{"compound": "ScPd5B", "space_group": "P4/mmm, No. 123", "method": "DFT (r2SCAN)", "average interband ε₂ between 800 and 2500 nm": 22}